Simulation summary

Rb4CaPu3O12 (Im-3m)
functional: r2SCAN+U
V_zz(Rb): 2.98 ×10²¹ V/m²
Rb quadrupolar asymmetry parameter η_Q: 0.03
magnitude of e²qQ/h at the Rb site: 9.62 MHz
highest nuclear quadrupole resonance frequency of rubidium: 4.81 MHz
V_zz(Ca): -0.091 ×10²¹ V/m²
Ca quadrupolar asymmetry parameter η_Q: 0.00

BaMg30CrO32 (P4/mmm)
functional: r2SCAN+U
saturation magnetic polarisation J_s: 0.074 T

SrPd4P6 (C2/c)
functional: HSE06
calculated smallest direct band-gap energy E_g,dir: 0.49 eV
calculated SOC-corrected band gap: 0.34 eV
calculated minimum direct band gap with spin-orbit coupling: 0.48 eV

CaNb(BO3)2 (R-3)
functional: r2SCAN
volume: 11.1 A^3/atom